Simulation summary

At the PET-OMat-S (machine-learned potential) level, YLu₃Cu₄C₄ (I4̄2m, tetragonal) shows a polycrystalline shear wave velocity of 2.692 km/s and a Debye temperature from elastic constants of 360.4 K.